| crystal | symmetry | case | functional | remark | result |
|---|---|---|---|---|---|
| Cu$_{5}$Fe | Cmmm | - | HSE06 hybrid DFT | - | cell volume per atom 12.4 Å^3/atom |
| MnGe$_{4}$S$_{5}$ | I4 | - | DFT-LDA | not the ground state | total magnetic moment per atom 0.50 μB per atom |
| Cr$_{2}$Ru | P-3m1 | - | r2SCAN meta-GGA | doubtful | cell volume per atom 13.2 Å^3/atom |
| CoFeBi2O8 | Cmmm | at 1.5 GPa | TM | - | density of states N(E) averaged over approximately E$_{F}$ ± 0.4 eV 0.220 states/eV per atom; DOS spin polarization near E$_{F}$ -19.62 %; highest spin magnetic moment among all atomic sites 2.017 μB |
| FeCo$_{2}$Pd | P3m1 | - | HSEsol | - | calculated bandgap energy 0.00 eV |
| CsRb3Cu2Sn2 | Pm | +0.5% biaxial strain in the (010) plane | N12 | - | density of states N(E) averaged over approximately E$_{F}$ ± 0.2 eV 0.721 states/eV per atom |
| Nb2GaCl6 | C2/m | - | r2SCAN+rVV10 | - | cell volume per atom 23.2 Å^3/atom |
| C$_{10}$H$_{8}$N$_{6}$ | P2$_{1}$ | under an applied pressure of 1 GPa | HSE06+D3 | - | average electron effective mass 3.62 m₀ |
| SnPt$_{2}$S$_{4}$Se$_{2}$ | P3m1 | -0.75% (0001) biaxial strain | r2SCAN+D3(BJ) | - | energy difference ΔE with respect to the unstrained lattice 1.405 meV/atom; ⟨σ$_{∥}$⟩ (tension positive) -1.438 GPa |
| RuCoCuAl | P4mm | - | DFT (PBEsol) | - | total magnetic moment per atom 0.40 μB per atom |
| ordered Sn$_{0.25}$Ge$_{0.75}$Te | Pmmm | - | rSCAN | - | cell volume per atom 28.2 Å^3/atom |
| Sc$_{4}$InGa$_{2}$N$_{7}$ | R-3m | under an applied pressure of 4.5 GPa | DFT (PBEsol) | - | cell volume per atom 10.7 Å^3/atom |